DFT results

Formula, System, Method, Remark, Result
aqueous-phase Si–O bond scission by HF + H₃O⁺ in the SiO₂ model cluster Si(OSiH₃)F₂-OSiH₃, "3 further explicit waters, etchant at 1 mol/L, its parts already together, associative path", ωB97M-V/SMD//B3LYP-D4, this method missed its lab check; the change with temperature is unreliable, Gibbs free energy of activation ΔG‡ at 80 °C for the greatest climb from the reactants or any previously reached minimum 58.6 kJ mol⁻¹; per-bond log10 TST rate (rate in s⁻¹) for 1 M preassociated etchant at T = 80 °C 4.2
Si–Ge oxidation reaction between HO₂⁻ and the SiH(OH)₂–GeH₃ molecular cluster model of SiGe in aqueous solution, "3 further explicit waters, etchant at 1 mol/L, multistep oxidation", ωB97M-V/SMD//B3LYP-D4, this method missed its lab check; the change with temperature is unreliable; ωB97M-V's barriers for Ge and SiGe are far above those from measured etch rates, Gibbs free energy of activation ΔG‡ at 80 °C for the greatest climb from the reactants or any previously reached minimum 30.5 kJ mol⁻¹; log10 of the reaction rate per bond in 1/s from the Eyring equation at 80 °C with 1 M etchant 8.4
the aqueous cleavage of the Al-F bond of AlF2(H2O)3-F by HF, "3 further explicit waters, etchant at 1 mol/L, a path on which the metal first binds the new group", ωB97M-V/SMD//B3LYP-D4, this method missed its lab check; the change with temperature is unreliable; ωB97M-V's barriers on metals are below measured ones, Gibbs free energy of activation ΔG‡ at 80 °C for the greatest climb from the reactants or any previously reached minimum 34.6 kJ mol⁻¹; log10 of the reaction rate per bond in 1/s from the Eyring equation at 80 °C with 1 M etchant 7.8
"aqueous In(OH)₂(H₂O)-SbH₂ + HCl reaction (In–Sb cleavage, InSb cluster model)", "3 further explicit waters, etchant at 1 mol/L, its parts already together, a path on which the metal first binds the new group", ωB97M-V/SMD//B3LYP-D4, "this method missed its lab check; the change with temperature is unreliable; the metal has fewer neighbors than in many solids, so may react far more easily than its film; the metal may hold too few waters; ωB97M-V's barriers on metals are below measured ones", Gibbs free energy of activation ΔG‡ at 80 °C for the greatest climb from the reactants or any previously reached minimum 134.9 kJ mol⁻¹; per-bond log10 TST rate (rate in s⁻¹) for 1 M preassociated etchant at T = 80 °C -7.1
"aqueous cleavage of the Si-C bond of Si(OH)3-C2H5 (a cluster model of a low-k film, as made or after a plasma) by F⁻", "3 further explicit waters, etchant at 1 mol/L, associative path", ωB97M-V/SMD//B3LYP-D4, this method missed its lab check; the change with temperature is unreliable, Gibbs free energy of activation ΔG‡ at 80 °C for the greatest climb from the reactants or any previously reached minimum 182.6 kJ mol⁻¹; log10 of the reaction rate per bond in 1/s from the Eyring equation at 80 °C with 1 M etchant -14.1
"SiO₂ etching in water (cluster SiF₃-OSi(OH)₃, Si-O bond broken by 2 HF)", "3 further explicit waters, etchant at 1 mol/L, its parts already together, associative path", ωB97M-V/SMD//B3LYP-D4, this method missed its lab check; the change with temperature is unreliable, Gibbs free energy of activation ΔG‡ at 80 °C for the greatest climb from the reactants or any previously reached minimum 51.6 kJ mol⁻¹; per-bond log10 TST rate (rate in s⁻¹) for 1 M preassociated etchant at T = 80 °C 5.2
aqueous-phase reaction of H2O with Ge(GeH₃)₃-GeH₃ (Ge cluster model) that breaks the Ge-Ge bond, "3 further explicit waters, in pure water, direct path with no adduct", ωB97M-V/SMD//B3LYP-D4, "this method missed its lab check; the change with temperature is unreliable; rough, as its top isn't a saddle; ωB97M-V's barriers for Ge and SiGe are far above those from measured etch rates", "Gibbs free energy of activation ΔG‡ at 80 °C for the greatest climb from the reactants or any previously reached minimum 192.2 kJ mol⁻¹; log₁₀(k_TST/s⁻¹) per bond (pure H₂O, 80 °C) -15.6; Gibbs free energy of activation ΔG‡ at 160 °C for the greatest climb from the reactants or any previously reached minimum 203.8 kJ mol⁻¹; log₁₀(k_TST/s⁻¹) per bond (pure H₂O, 160 °C) -11.6"
joint attack of HF and H₃O⁺ in water that cleaves the Si–O bond of Si(OH)₃-OGe(OH)₃ (a molecular model of SiGe oxide), "3 further explicit waters, etchant at 1 mol/L, its parts already together, associative path", ωB97M-V/SMD//B3LYP-D4, this method missed its lab check; the change with temperature is unreliable, Gibbs free energy of activation ΔG‡ at 80 °C for the greatest climb from the reactants or any previously reached minimum 70.0 kJ mol⁻¹; per-bond log10 TST rate (rate in s⁻¹) for 1 M preassociated etchant at T = 80 °C 2.5
Si–Si bond oxidation in Si(OH)₃-SiH₃ (Si cluster model) by aqueous ClO⁻, "3 further explicit waters, etchant at 1 mol/L, one-step oxidation", ωB97M-V/SMD//B3LYP-D4, this method missed its lab check; the change with temperature is unreliable, Gibbs free energy of activation ΔG‡ at 80 °C for the greatest climb from the reactants or any previously reached minimum 45.6 kJ mol⁻¹; log10 of the reaction rate per bond in 1/s from the Eyring equation at 80 °C with 1 M etchant 6.1
"the aqueous cleavage of the Si-N bond of SiF-NH at a corner of the cage Si4(NH)6, whose other corners bear H (a cluster model of silicon nitride) by water", "3 further explicit waters, in pure water, associative path", ωB97M-V/SMD//B3LYP-D4, this method missed its lab check; the change with temperature is unreliable; ωB97M-V's Si-N barriers are far below those from measured etch rates, "Gibbs free energy of activation ΔG‡ at 80 °C for the greatest climb from the reactants or any previously reached minimum 86.7 kJ mol⁻¹; log₁₀(k_TST/s⁻¹) per bond (pure H₂O, 80 °C) 0.0; Gibbs free energy of activation ΔG‡ at 160 °C for the greatest climb from the reactants or any previously reached minimum 101.5 kJ mol⁻¹; log₁₀(k_TST/s⁻¹) per bond (pure H₂O, 160 °C) 0.7"
"H₃PO₄-assisted Si(NHSiH₃)₃-NH₂ + H2O reaction (aqueous Si–N cleavage, silicon nitride cluster model)", "3 further explicit waters, etchant at 1 mol/L, associative path", ωB97M-V/SMD//B3LYP-D4, this method missed its lab check; the change with temperature is unreliable; ωB97M-V's Si-N barriers are far below those from measured etch rates, Gibbs free energy of activation ΔG‡ at 80 °C for the greatest climb from the reactants or any previously reached minimum 54.6 kJ mol⁻¹; log10 of the reaction rate per bond in 1/s from the Eyring equation at 80 °C with 1 M etchant 4.8; Gibbs free energy of activation ΔG‡ at 160 °C for the greatest climb from the reactants or any previously reached minimum 57.4 kJ mol⁻¹; log10 of the reaction rate per bond in 1/s from the Eyring equation at 160 °C with 1 M etchant 6.0
Si–O bond-breaking step in the wet etching of SiO₂ (modeled by the Si(OH)₃-OSiH₃ cluster) by aqueous HF with HCl, "3 further explicit waters, etchant at 1 mol/L, its parts already together, associative path", ωB97M-V/SMD//B3LYP-D4, this method missed its lab check; the change with temperature is unreliable, Gibbs free energy of activation ΔG‡ at 80 °C for the greatest climb from the reactants or any previously reached minimum 68.4 kJ mol⁻¹; per-bond log10 TST rate (rate in s⁻¹) for 1 M preassociated etchant at T = 80 °C 2.7
Ga-N cleavage by aqueous acetic acid in a Ga(OH)₂(H₂O)-NHGa(OH)₂(H₂O) cluster representing GaN, "3 further explicit waters, etchant at 1 mol/L, a path on which the metal first binds the new group", ωB97M-V/SMD//B3LYP-D4, "this method missed its lab check; the change with temperature is unreliable; the metal has fewer neighbors than in many solids, so may react far more easily than its film; the metal may hold too few waters; ωB97M-V's barriers on metals are below measured ones; forms with a further bridge, which can be much lower, were left out", Gibbs free energy of activation ΔG‡ at 80 °C for the greatest climb from the reactants or any previously reached minimum 48.7 kJ mol⁻¹; log10 of the reaction rate per bond in 1/s from the Eyring equation at 80 °C with 1 M etchant 5.7
"aqueous Zr(OH)₃-OZr(OH)₃ + H₂SO₄ reaction (Zr–O cleavage, ZrO₂ cluster model)", "3 further explicit waters, etchant at 1 mol/L, its parts already together, a path on which the metal first binds the new group", ωB97M-V/SMD//B3LYP-D4, "this method missed its lab check; the change with temperature is unreliable; the metal has fewer neighbors than in many solids, so may react far more easily than its film; the metal may hold too few waters; ωB97M-V's barriers on metals are below measured ones; forms with a further bridge, which can be much lower, were left out", Gibbs free energy of activation ΔG‡ at 80 °C for the greatest climb from the reactants or any previously reached minimum 51.0 kJ mol⁻¹; per-bond log10 TST rate (rate in s⁻¹) for 1 M preassociated etchant at T = 80 °C 5.3; Gibbs free energy of activation ΔG‡ at 160 °C for the greatest climb from the reactants or any previously reached minimum 51.2 kJ mol⁻¹; per-bond log10 TST rate (rate in s⁻¹) for 1 M preassociated etchant at T = 160 °C 6.8
Si–Si bond scission by aqueous HF₂⁻ in SiH(GeH₃)(SiH₃)-SiH₃ (SiGe cluster model), "3 further explicit waters, etchant at 1 mol/L, associative path", ωB97M-V/SMD//B3LYP-D4, this method missed its lab check; the change with temperature is unreliable, Gibbs free energy of activation ΔG‡ at 80 °C for the greatest climb from the reactants or any previously reached minimum 130.8 kJ mol⁻¹; log10 of the reaction rate per bond in 1/s from the Eyring equation at 80 °C with 1 M etchant -6.5
the aqueous cleavage of the Si-N bond of Si(NH2)2(OH)-NH2 (a cluster model of silicon nitride) by water (helped by H3PO4), "3 further explicit waters, etchant at 1 mol/L, associative path", ωB97M-V/SMD//B3LYP-D4, this method missed its lab check; the change with temperature is unreliable; ωB97M-V's Si-N barriers are far below those from measured etch rates, Gibbs free energy of activation ΔG‡ at 80 °C for the greatest climb from the reactants or any previously reached minimum 32.5 kJ mol⁻¹; log10 of the reaction rate per bond in 1/s from the Eyring equation at 80 °C with 1 M etchant 8.1; Gibbs free energy of activation ΔG‡ at 160 °C for the greatest climb from the reactants or any previously reached minimum 33.2 kJ mol⁻¹; log10 of the reaction rate per bond in 1/s from the Eyring equation at 160 °C with 1 M etchant 9.0
neutral aqueous hydrolysis of GeCl₃–OGeH₃ (a cluster mimicking GeO₂) at the Ge–O bond, "3 further explicit waters, in pure water, associative path", ωB97M-V/SMD//B3LYP-D4, this method missed its lab check; the change with temperature is unreliable; the vibrations don't confirm a saddle, "Gibbs free energy of activation ΔG‡ at 80 °C for the greatest climb from the reactants or any previously reached minimum 49.1 kJ mol⁻¹; log₁₀(k_TST/s⁻¹) per bond (pure H₂O, 80 °C) 5.6; Gibbs free energy of activation ΔG‡ at 160 °C for the greatest climb from the reactants or any previously reached minimum 63.3 kJ mol⁻¹; log₁₀(k_TST/s⁻¹) per bond (pure H₂O, 160 °C) 5.3"
aqueous cleavage of the Si-Si bond of SiH3-SiH3 (a cluster model of silicon) by HF2⁻ with NH4⁺, "3 further explicit waters, etchant at 1 mol/L, its parts already together, associative path", ωB97M-V/SMD//B3LYP-D4, this method missed its lab check; the change with temperature is unreliable, Gibbs free energy of activation ΔG‡ at 80 °C for the greatest climb from the reactants or any previously reached minimum 110.4 kJ mol⁻¹; per-bond log10 TST rate (rate in s⁻¹) for 1 M preassociated etchant at T = 80 °C -3.5
hydrolysis of the Si–N bond in the silicon nitride cluster model Si(OH)₃-NH₂ by water in aqueous solution, "3 further explicit waters, in pure water, associative path", ωB97M-V/SMD//B3LYP-D4, this method missed its lab check; the change with temperature is unreliable; ωB97M-V's Si-N barriers are far below those from measured etch rates, "Gibbs free energy of activation ΔG‡ at 80 °C for the greatest climb from the reactants or any previously reached minimum 63.5 kJ mol⁻¹; log₁₀(k_TST/s⁻¹) per bond (pure H₂O, 80 °C) 3.5; Gibbs free energy of activation ΔG‡ at 160 °C for the greatest climb from the reactants or any previously reached minimum 77.8 kJ mol⁻¹; log₁₀(k_TST/s⁻¹) per bond (pure H₂O, 160 °C) 3.6"
B-O bond-breaking reaction in wet etching of borosilicate glass (modeled as a BF₂-OSi(OH)₃ cluster) by aqueous OH⁻, "3 further explicit waters, etchant at 1 mol/L, associative path", ωB97M-V/SMD//B3LYP-D4, "this method missed its lab check; the change with temperature is unreliable; rough, as its top isn't a saddle", Gibbs free energy of activation ΔG‡ at 80 °C for the greatest climb from the reactants or any previously reached minimum 94.2 kJ mol⁻¹; log10 of the reaction rate per bond in 1/s from the Eyring equation at 80 °C with 1 M etchant -1.1
aqueous cleavage of the Si-O bond of Si(CH2SiH3)(OH)2-OSiH3 (a cluster model of a low-k film or a silane's monolayer) by HF, "3 further explicit waters, etchant at 1 mol/L, associative path", ωB97M-V/SMD//B3LYP-D4, this method missed its lab check; the change with temperature is unreliable, Gibbs free energy of activation ΔG‡ at 80 °C for the greatest climb from the reactants or any previously reached minimum 72.8 kJ mol⁻¹; log10 of the reaction rate per bond in 1/s from the Eyring equation at 80 °C with 1 M etchant 2.1
Ge–Si oxidation reaction between HO₂⁻ and the Ge(OH)₂F–SiH₃ molecular cluster model of SiGe in aqueous solution, "3 further explicit waters, etchant at 1 mol/L, multistep oxidation", ωB97M-V/SMD//B3LYP-D4, this method missed its lab check; the change with temperature is unreliable; ωB97M-V's barriers for Ge and SiGe are far above those from measured etch rates, Gibbs free energy of activation ΔG‡ at 80 °C for the greatest climb from the reactants or any previously reached minimum 84.2 kJ mol⁻¹; log10 of the reaction rate per bond in 1/s from the Eyring equation at 80 °C with 1 M etchant 0.4
"reaction Si(OH)₃-OGa(OH)₂(H₂O) + HF (aqueous Si–O cleavage, Ga silicate cluster model)", "3 further explicit waters, etchant at 1 mol/L, associative path", ωB97M-V/SMD//B3LYP-D4, "this method missed its lab check; the change with temperature is unreliable; the metal has fewer neighbors than in many solids, so may react far more easily than its film; the metal may hold too few waters; forms with a further bridge, which can be much lower, were left out", Gibbs free energy of activation ΔG‡ at 80 °C for the greatest climb from the reactants or any previously reached minimum 55.0 kJ mol⁻¹; log10 of the reaction rate per bond in 1/s from the Eyring equation at 80 °C with 1 M etchant 4.7
Si–Si bond oxidation in SiH₂(OH)-SiH₂OH (Si cluster model) by aqueous HO₂⁻, "3 further explicit waters, etchant at 1 mol/L, multistep oxidation", ωB97M-V/SMD//B3LYP-D4, this method missed its lab check; the change with temperature is unreliable, Gibbs free energy of activation ΔG‡ at 80 °C for the greatest climb from the reactants or any previously reached minimum 33.0 kJ mol⁻¹; log10 of the reaction rate per bond in 1/s from the Eyring equation at 80 °C with 1 M etchant 8.0